Computed values

compound; space group; method; result; observed
FeGaAl; Fdd2, no. 43; r²SCAN; volume 13.2 Å3/atom; -
Mn2NiCu; Fm-3m, no. 225; r²SCAN; "density 7.54 g/cm3; cohesive energy per atom 3.88 eV atom⁻¹; DOS at the Fermi level 0.504 per eV per atom"; -
AgCuBr2; I-42d; HSEsol; magnetic moment per atom 0.00 μ_B/atom; -
rutile FeO2; -; r²SCAN; magnetic moment per atom 0.00 μ_B/atom; -
Mg4SnTe2; P3m1; r²SCAN; "density 3.62 g/cm3; energy relative to competing phases 55 meV atom⁻¹; cohesive energy per atom 2.76 eV atom⁻¹"; -
RbNaZn2Sb2; P-3m1, no. 164; HSE06; theoretical direct gap Eg^dir 1.34 eV; -
UTi4N5; R-3m, no. 166; r²SCAN; volume 10.3 Å3/atom; -
NaCaPO4; P3m1, no. 156; r2SCAN+rVV10; "density 2.95 g/cm3; cohesive energy per atom 5.43 eV atom⁻¹"; NaCaPO4 (buchwaldite): density 3.21 g/cm³